{"formula": "rock salt Al0.83Sc0.17N with In on 16.7% of the cation sites", "case": "stress-free, one quasi-random Al32Sc8In8N48 cell", "xc": "LDA", "remark": "the same calculation in HSE06 missed its lab check", "calculated bandgap energy (counting any defect levels) [eV]": 2.23}
{"formula": "Pca2_1 HfO2:Sn with 3.12% Sn on the cation sublattice and 1.56% uncompensated O vacancies on the O sublattice", "case": "zero stress, one Hf31SnO63 SQS supercell, best unconstrained minimum-energy path found for switching 32 f.u.", "xc": "HSE06 on r2SCAN+rVV10 geometries", "remark": "the saddle is unconfirmed", "calculated bandgap energy (at the transition state) [eV]": 3.87}
{"formula": "antipolar orthorhombic (Pbca) Hf0.5Zr0.5O2 with Al on 6.25% of the cation sites and compensating vacancies on 1.56% of the O sites", "case": "clamped to the polar phase's (001) plane at -2% biaxial strain, in its own lowest orientation, one quasi-random Hf15Zr15Al2O63 cell", "xc": "HSE06 on r2SCAN+rVV10 geometries", "remark": "not checked against measurements", "calculated bandgap energy (counting any defect levels) [eV]": 5.32}
{"formula": "tetragonal (P42/nmc) Hf0.5Zr0.5O2 doped with 6.25 at.% Ti (cation basis)", "case": "lattice-matched to the polar phase's (111) plane under -3% biaxial strain, own minimum-energy orientation, cation disorder from a single Hf15Zr15Ti2O64 SQS", "xc": "r2SCAN+rVV10", "remark": "not checked against measurements; the tetragonal cell is distorted, and is tetragonal only on average", "calculated bandgap energy (counting any defect levels) [eV]": 3.46}